Calculations on the (As_Ga–Sn_Ga) defect complex in gallium arsenide (GaAs) (charge 0, spin 1/2, about Cs symmetry, nucleus: As with 4 Ga at 2.44 to 2.45 Å, 5.57 Å from the atom with the most spin, mean of 2 alike) with HSE06 yield a quadrupole coupling constant e²qQ/h of ⁷⁵As of -13.5 MHz, a η of 0.21, a Voronoi atomic spin population ρ of 0.014 electrons, a s-projected spin magnetization within the atom's PAW sphere of 0.002 electrons and an atomic p spin population ρ_p (PAW sphere) of 0.006 electrons.